First-principles data

With TASK, we obtain for MgTe [R-3m] a calculated energy band gap of 3.61 eV. Experiment gives MgTe (phase not stated) a band gap of 3.49 eV.
Calculations on Cu2ZnSnS4 [I-4] (+3% uniaxial strain along [001], other dimensions held) with HSE06 yield a calculated energy band gap of 1.38 eV.
Calculations on Pb3STe2 [P-3m1] with HSE06 yield a calculated energy band gap of 1.02 eV.
Calculations on NiGe [P4/nmm] with r2SCAN+rVV10 yield a calculated energy band gap of 0.00 eV.
With HSE12s, we obtain for Mn3BiI3 [Pm] (remark: not the ground state; doubtful: it relaxed to a cell whose proportions differ from the given one's by over 8%) a calculated energy band gap of 0.74 eV.
Calculations on SrCu2SiSe4 [I-42m] (on the lattice of CaCu2SiSe4) with HSE06 yield a calculated energy band gap of 2.34 eV.
Calculations on Mg3Hg2ZnS6 [P3m1] with HSE06 yield a calculated energy band gap of 1.58 eV.
Calculations on MgAu2F8 [C2/m] (-1.5% biaxial strain in the (001) plane) with TASK yield a calculated energy band gap of 2.41 eV.